Calculated properties

| Compound | Space group | Functional | Formation enthalpy [eV per atom] |
|---|---|---|---|
| SbAsSe3 | P21/c | r2SCAN+rVV10 | -0.2 |